Simulation summary

ZrTi3O8 in P1 / GFN1-xTB (tight binding) (remark: doubtful: it relaxed to a cell whose proportions differ from the given one's by over 8%) / m$_{e}$* 1.94 m_0